Calculated properties

Within r2SCAN, a Ga atom (bonded to 4 O; 3.66 Å from the defect) at an O vacancy holding one H (charge +1; as H on metal; the missing O was bonded to 1 In, 1 Ga and 2 Zn; nearest metals Zn at 1.7 Å, Zn at 1.9 Å, Ga at 2.2 Å, In at 2.5 Å and Zn at 3.1 Å) in amorphous InGaZnO4 of low density (4.75 g/cm³) (remark: such values missed their lab check; a learned potential made the glass; the sign means little, as η is near 1) is found to have a ⁷¹Ga quadrupole coupling C_Q (eQV_zz/h) of -27.9 MHz and an electric field gradient asymmetry parameter of 0.92.